Simulation summary

[optB88-vdW//rev-vdW-DF2] star-C4 adsorbed on Si-terminated CoSi2(111), star-C4: three bare carbon atoms around a fourth (remark: the same calculation in rev-vdW-DF2 missed its lab check): formation energy w.r.t. CH4(g) + H2(g) = 9.10 eV
[rev-vdW-DF2] coherent Pt/MgO(100) film-substrate system, with Pt strained to the bare substrate (remark: the same calculation in r2SCAN+rVV10 missed its lab check on wetting; the program warned about an electronic state): cohesive energy per atom of the first monolayer on the substrate, including film–substrate bonding, vs. free atoms (positive = bound) = 3.83 eV
[B2GP-PLYP-D3(BJ)//ωB97X-D3(BJ)] gaseous Ru(CO)2(CNMe), name: dicarbonyl(methyl isocyanide)ruthenium: triplet energy relative to the singlet (without ZPE) = 0.66 eV
[r2SCAN+rVV10 + harmonic transition-state theory on rescaled r2SCAN geometries and vibrations] cubic silver (Ag) (space group Fm-3m), O_i diffusion, in 1 bar H2O + 1 bar H2, dilute limit assumed, compound phases excluded (remark: the same calculation in r2SCAN missed its lab check on diffusivities): log10 permeability in atoms/(m·s) at 100 °C = -17.7, log10 permeability in atoms/(m·s) at 400 °C = -0.6, log10 permeability in atoms/(m·s) at 800 °C = 7.5
[r2SCAN+rVV10] P42/nmc ZrO2 containing 6.25 cation% Y, 3.12 cation% Ge and compensating vacancies on 1.56% of O sites, 0 GPa, Zr29Y2GeO63 quasirandom supercell, single configuration (remark: not checked against measurements): shortest axis of the pseudocubic unit cell = 5.101 angstrom, intermediate pseudocubic lattice parameter = 5.101 angstrom, largest pseudocubic lattice parameter = 5.167 angstrom
[BEEF-vdW on rev-vdW-DF2 geometries] Si(111), with one H on each top Si atom, ordered monolayer of the alkene C13H26 (Si-H* + R-CH=CH2 → Si-CH2CH2R*, R = undecyl), 3.91 molecules per nm², 2 per cell (remark: not checked against measurements): reaction energy per molecule relative to the uncoated surface and gas-phase molecules (negative = favorable) = -1.67 eV
[GGA-PBEsol] cubic cobalt (Co) (space group Fm-3m), isolated 1.73 nm thick (100) slab, d = 10 ML, current parallel to [001], T = 300 K (remark: not checked against measurements): ballistic conductance per unit width at E − E_F = -0.2 eV = 32.4 G₀/nm, ballistic conductance per unit width at E − E_F = -0.1 eV = 32.8 G₀/nm, ballistic conductance per unit width at E − E_F = +0.1 eV = 33.3 G₀/nm, ballistic conductance per unit width at E − E_F = +0.2 eV = 33.4 G₀/nm
[ωB97M-V//ωB97X-D3(BJ)] gaseous Co(CO)2(PH3), name: dicarbonyl(phosphine)cobalt (remark: not checked against measurements): EA_ad = 0.74 eV
[r2SCAN ΔSCF on HSE06 geometries] amorphous ZrO2 on amorphous Al2O3, O atom (bonded to 3 Al at 1.75 to 1.98 Å; 4.5 Å from the defect's centre; 1.9 Å into the amorphous Al2O3 from the interface) at an O vacancy (charge 0; 0.6 Å into the amorphous ZrO2 from the interface) in a stack (remark: atoms' shifts narrowly missed their lab check; one small model of the interface): O 1s chemical shift relative to the same atom in the absence of the defect = -0.02 eV
[PBEsol ΔSCF on r2SCAN+rVV10 geometries] bare RuAl(110), C atom (bonded to H and 2 C, and to Ru of the surface; one of 2 alike) of intact adsorbed pyrrole, coverage 1.00 per nm² (remark: its lab check passed, but had no case like this): binding energy of the C 1s photoemission line (zero at the Fermi level, calibrated using one measured line) = 284.26 eV
[LAK on r2SCAN geometries] P6_3mc GaN with a substitutional Zn_Ga concentration of 6.1×10²⁰ cm⁻³ (1.39% of Ga sites), neutral dopants on a regular lattice, r2SCAN cell of the dopant-free crystal, SOC off (remark: not checked against measurements): M_rms·V_cell for dopant scattering of holes (q = 0.40 Å⁻¹, states 0.08 eV from E_v) = 73 eV Å³
[LDA] α-PbO2-type (TiO2)_8 cell with Al occupying 1 and V occupying 1 of the Ti positions, stress-free, lowest-energy arrangement identified (remark: the same calculation in r2SCAN+rVV10 missed its lab check; these methods wrongly put other TiO2 phases below rutile; the α-PbO2-type cell's phonons weren't tested): total energy referenced to the rutile polymorph = -36.8 meV per formula unit
[rev-vdW-DF2] cyclo-C(CH2CH3)CH2CH2CH2CH2/IrAl(110) (Al/Ir termination) (remark: this method missed its lab check): formation energy w.r.t. CH4(g) + H2(g) = 4.81 eV
[r²SCAN] an O vacancy near the interface of HfO2/SiO2 on Si0.75Ge0.25(001) strained to Si, 2.2 Å into the amorphous SiO2 from interface 1, the upper (001) face of Si0.75Ge0.25 against SiO2, at a site bonded to 2 Si (remark: one site in one model; shallow levels aren't counted): thermodynamically stable charge state for all Fermi levels in the Si0.75Ge0.25 gap = 0.00 e
[ωB97M-V//ωB97X-D3(BJ)] gas-phase dissociative ionization e⁻ + Ti(NEtMe) → Ti⁺ + NEtMe + 2 e⁻ (remark: not checked against measurements; unsure, as CCSD(T) disagrees; a ground state's spin is unsure): thermodynamic threshold (T = 0 K) = 9.26 eV
[r2SCAN with HSE06 band edges] c-boron nitride, phosphorus interstitial (P_i), under the most favourable growth conditions for the dopant, Δμ_P = 0 eV relative to the elemental phase (remark: a lower state may be missing; an unsure finite-size correction; not checked against measurements): ΔE_f(q = +2) with the Fermi energy at the VBM = 10.32 eV
[GGA-PBEsol] amorphous SiO2 with 4.1 OH per nm², band of the bend of OH bonded to Si (mixed with the Si-O stretch of OH bonded to Si; motion of the slab's own bonds; the 3rd highest in wavenumber of 3 such; one mode per cell) at the reacting site before the step O-H* + Si(nPr)(OMe)3 → O-Si(nPr)(OMe)2* + MeOH, 1.5 nm² cell (remark: such values missed their lab check in r2SCAN+rVV10; one small patch, and a learned potential made the glass; less sure, as it couples to atoms that were held): harmonic vibrational wavenumber ν̃ = 812 1/cm
[B2GP-PLYP-D3(BJ)//ωB97X-D3(BJ)] the gas-phase ion-pair formation e⁻ + Mo(allyl)(CO)2 → Mo(CO)2⁺ + allyl⁻ + e⁻ (remark: not checked against measurements; a ground state's spin is unsure): thermodynamic threshold (T = 0 K) = 9.78 eV
[r2SCAN+rVV10//rev-vdW-DF2] SiCl2SiCl3–ScSi(010) adsorption system (scandium/silicon surface termination, Miller indices in the c < a < b setting) (remark: the same calculation in rev-vdW-DF2 missed its lab check; a bond is so stretched that an adsorbate may be little more than its pieces): energy of formation from HCl(g), SiH4(g) and H2(g) = -7.11 eV
[DLPNO-CCSD(T)/CBS//B3LYP-D4 plus ωB97M-V/SMD solvation] Si(OH)(NH2)3 + H3PO4 → NH3 + Si(OH)(NH2)2(OP(O)(OH)2) in aqueous solution, un-ionized molecules at 1 M in pure water, without explicit solvation (remark: checked against only a few measurements): free energy of reaction ΔG_r (T = 25 °C) = -74.4 kJ/mol
[HSE] HfO2 (space group P42/nmc), C on O's site: upper limit of the stable charge-state range = 6 e, minimum stable charge state = -2 e
[harmonic transition-state theory on r2SCAN+rVV10//rev-vdW-DF2] *CH3C(O)O → *CH2C(O)O + *H over Ru(10-11) (remark: the same calculation in rev-vdW-DF2 missed its lab check on barriers): log10 k_fwd (s⁻¹) at 200 °C = 6.6, log10 k_fwd (s⁻¹) at 300 °C = 7.4, log10 k_fwd (s⁻¹) at 400 °C = 8.0, base-10 logarithm of the per-site reverse rate constant in s⁻¹ at 300 °C and unit coverages = 4.7
[CCSD(T)//ωB97X-D3(BJ)] dissociation of gaseous CHF=CF into CHFC and F, parent molecule: 1,2-difluorovinyl radical (remark: not checked against measurements): D_0 = 4.26 eV
[HSE06 ΔSCF on r2SCAN+rVV10 geometries] clean β-Si3N4(0001) slab, O atom (in OH; bonded to H, and to Si of the surface; donating an H bond to N) of reacted H2O (split into OH (on Si) and H (on N)), adsorbed at a surface density of 0.67 × 10¹⁴ per cm² (remark: its lab check passed, but had no case like this; the surface is metastable, as it has a lower form; other products may be lower): oxygen 1s ionisation energy referred to the adsorbate-free surface's vacuum level after calibration against a single measured line = 536.98 eV